Computed values

gas-phase reaction W(NtBu)2H(NMe2) → W(NtBu)2 + HNMe2
functional: ωB97M-V//PBE0-D3(BJ)
remark: not checked against measurements; the saddle lies below the separated products
enthalpy of activation at 298 K (one step): 221.0 kJ mol⁻¹
one-step free-energy barrier, ΔG‡, at T = 298 K and p = 1 bar: 221 kJ mol⁻¹
one-step free-energy barrier, ΔG‡, at T = 500 K and p = 1 bar: 222 kJ mol⁻¹
one-step free-energy barrier, ΔG‡, at T = 700 K and p = 1 bar: 223 kJ mol⁻¹

abstraction RhCl3(g) + SiCl3(g) → RhCl2(g) + SiCl4(g)
functional: PBE0-D3(BJ)//ωB97X-D3(BJ)
remark: the same calculation in ωB97M-V missed its lab check on activation energies; a ground state's spin is unsure
doublet TS enthalpy relative to isolated reactants (T = 298 K): -36.9 kJ mol⁻¹

gas-phase reaction Al(CH3)ClF → AlCl + CH3F
functional: rev-vdW-DF2//PBE0-D3(BJ)
remark: the same calculation in ωB97M-V missed its lab check on main-group barriers
activation enthalpy at 298 K (one step): 383.6 kJ mol⁻¹

the gas-phase reaction Al(iPr-amd)Cl2 → Al(CH3)Cl2 + CH3CH(CH3)NC(CH3)NCHCH3, iPr-amd: N,N'-diisopropylacetamidinate
functional: ωB97M-V//PBE0-D3(BJ)
remark: this method missed its lab check on main-group barriers; the saddle lies below the separated products; a bond opens before this saddle, over an unknown barrier
activation enthalpy at 298 K (one step): 252.3 kJ mol⁻¹

gas-phase reaction SiH3OCH(CH2N(CH3)2)(CH3) → CH3N(CH3)CH2C(CH3)O + SiH4
functional: r2SCAN-D4//PBE0-D3(BJ)
remark: the same calculation in ωB97M-V missed its lab check on main-group barriers
activation enthalpy at 298 K (one step): 234.1 kJ mol⁻¹

gas-phase addition Nb((CH3)3CN)(N(CH3)2)3 + H2 → NbH((CH3)3CNH)(N(CH3)2)3
functional: PBE0-D3(BJ)//ωB97X-D3(BJ)
remark: not checked against measurements
enthalpy barrier at 298 K with respect to the free reactants on the singlet potential energy surface: 116.8 kJ mol⁻¹

the gas-phase addition MoO2F2 + H2 → MoH(O)(OH)F2
functional: PW6B95-D3(BJ)//ωB97X-D3(BJ)
remark: not checked against measurements
enthalpy barrier at 298 K with respect to the free reactants on the singlet potential energy surface: 160.1 kJ mol⁻¹

gas-phase abstraction reaction of AlH(CH$_{3}$)$_{2}$ with NH$_{2}$ to give AlH(CH$_{2}$)(CH$_{3}$) and NH$_{3}$
functional: PW6B95-D3(BJ)//ωB97X-D3(BJ)
remark: the same calculation in ωB97M-V missed its lab check on activation energies; the saddle lies below the separated products
doublet TS enthalpy relative to isolated reactants (T = 298 K): -37.7 kJ mol⁻¹

gas-phase reaction Ba(OtBu)2 → Ba(OH)(OtBu) + Me2C=CH2
functional: PBE0-D3(BJ)
remark: not checked against measurements
enthalpy of activation at 298 K (one step): 250.8 kJ mol⁻¹
entropy of activation at 298 K and 1 bar (one step): -8 J/(mol K)

gas-phase ligand-exchange reaction Co(CH$_{2}$CHCH$_{2}$)(CO)$_{3}$ + SiH$_{2}$Cl$_{2}$ → CoH(CO)$_{3}$ + SiHCl$_{2}$CH$_{2}$CHCH$_{2}$
functional: PBE0-D3(BJ)//ωB97X-D3(BJ)
remark: not checked against measurements; part of the path wasn't followed, so the barrier may be higher
enthalpy barrier at 298 K with respect to the free reactants on the singlet potential energy surface: 97.7 kJ mol⁻¹

the gas-phase abstraction Ni(tmeda)Cl2 + CH3 → Ni(CH3N(CH2)CH2CH2N(CH3)CH3)Cl2 + CH4, tmeda: tetramethylethylenediamine
functional: ωB97M-V//ωB97X-D3(BJ)
remark: this method missed its lab check on activation energies; spin-contaminated
doublet TS enthalpy relative to isolated reactants (T = 298 K): 111.9 kJ mol⁻¹

gas-phase ligand-exchange reaction WF$_{6}$ + SiCl$_{4}$ → WClF$_{5}$ + SiCl$_{3}$F
functional: PW6B95-D3(BJ)//ωB97X-D3(BJ)
remark: not checked against measurements
enthalpy barrier at 298 K with respect to the free reactants on the singlet potential energy surface: 127.2 kJ mol⁻¹